DFT results

When In on Hf's site next to Nb on Hf's site in monoclinic HfO2 (P21/c) (charge -1, spin 1/2, about C1 symmetry, nucleus: Hf with 7 O at 2.04 to 2.24 Å, 4.05 Å from the atom with the most spin) is calculated with r2SCAN on HSE06 geometries (remark: hardly checked against measurements for such a metal; the isotropic part lacks core polarization), the isotropic component of the ¹⁷⁷Hf hyperfine tensor is 5.30 MHz and the dipolar ¹⁷⁷Hf hyperfine coupling constant T (A∥ = a$_{iso}$ + 2T) is 0.53 MHz.